MgTaRuAu (F-43m) / LDA / density of states within about 0.2 eV of the Fermi energy: 0.792 states/eV per atom / ⟨v_F⟩: 3.605 10⁵ m/s
ruthenium nickel fluoride RuNiF6 (No. 148), lattice parameters set to FeNiF6 values / MS-PBEl / density of states within about 0.2 eV of the Fermi energy: 0.646 states/eV per atom / spin polarization P close to the Fermi level: -100 % / largest single-site spin moment (m_max): 1.764 μ_B